DFT results

| Compound | Symmetry | Case | Functional | Mean electron mass [m_e] |
|---|---|---|---|---|
| Ga4AlP4As | Imm2 | (001)-plane biaxial strain: +1.6% | PW91 | 0.31 |